Computed values

Task: estimate the r2SCAN+rVV10 result for the reaction O-H* + MoF6 → O-MoF5* + HF on SiC (4H polytype, (0001) surface, one OH bound to each top Si) (0.98 nm² cell) (remark: on the hexagonally stacked one of this polytype's two terraces).
Answer: dTS(H–F) of the bond formed in the reaction 0.97 angstrom, dTS(Mo–O) of the bond formed in the reaction 1.85 angstrom, O–H separation at the saddle point for the bond that breaks 1.54 angstrom, Mo–F separation at the saddle point for the bond that breaks 2.73 angstrom, lower bound on the imaginary frequency of the transition state 107 1/cm and ZPE correction to the transition-state energy, relative to the separated reactants 0.00 eV

Q: What does r2SCAN+rVV10 give for the reaction O-H* + MoOF4 → O-MoOF3* + HF on OH-covered Cu2O(100) (5.6 bridging OH per nm²), a model for native Cu oxide (1.43 nm² cell)?
A: The dTS(H–F) of the bond formed in the reaction is 0.99 angstrom, the dTS(Mo–O) of the bond formed in the reaction is 2.07 angstrom, the O–H separation at the saddle point for the bond that breaks is 1.46 angstrom, the Mo–F separation at the saddle point for the bond that breaks is 2.53 angstrom, the lower bound on the imaginary frequency of the transition state is 94 1/cm and the ZPE correction to the transition-state energy, relative to the separated reactants is -0.03 eV.

Q: What does r2SCAN+rVV10 give for the reaction O-H* + WF6 → O-WF5* + HF (first ligand exchange) on amorphous InGaZnO4 surface bearing 6.9 OH groups per nm² (1.16 nm² cell) (remark: one patch of a glass that a learned potential made; other bonds change too)?
A: The transition-state interatomic distance of the H–F bond made in the reaction is 1.03 angstrom, the transition-state interatomic distance of the W–O bond made in the reaction is 1.78 angstrom, the transition-state interatomic distance of the O–H bond broken in the reaction is 1.37 angstrom, the transition-state interatomic distance of the W–F bond broken in the reaction is 2.54 angstrom and the lower bound on the imaginary frequency of the transition state is 96 1/cm.

Task: estimate the r2SCAN+rVV10 result for the reaction WF5* + H2 → WHF4* + HF on methylated amorphous SiO2 (a model of SiOCH), with 2.8 Si-CH3 and 1.4 OH per nm², carrying the product of O-H* + WF6 → O-WF5* + HF (1.45 nm² cell) (remark: one patch of a glass that a learned potential made; the slab may have a lower form).
Answer: dTS(H–F) of the bond formed in the reaction 1.14 angstrom, dTS(W–H) of the bond formed in the reaction 1.86 angstrom, transition-state distance of the cleaved H-H bond 1.01 angstrom, W–F separation at the saddle point for the bond that breaks 2.20 angstrom, lower bound on the imaginary frequency of the transition state 581 1/cm and ZPE correction to the transition-state energy, relative to the separated reactants 0.14 eV

Q: What does r2SCAN+rVV10 give for the reaction O-H* + MoF6 → O-MoF5* + HF (with that O pulled off the surface in the product's settled form) on a-TiO2 with an OH site density of 4.1 sites/nm² (1.46 nm² cell) (remark: an unconfirmed saddle; one patch of a glass that a learned potential made)?
A: The dTS(H–F) of the bond formed in the reaction is 0.99 angstrom, the dTS(Mo–O) of the bond formed in the reaction is 1.75 angstrom, the O–H separation at the saddle point for the bond that breaks is 1.49 angstrom, the Mo–F separation at the saddle point for the bond that breaks is 2.48 angstrom and the lower bound on the imaginary frequency of the transition state is 33 1/cm.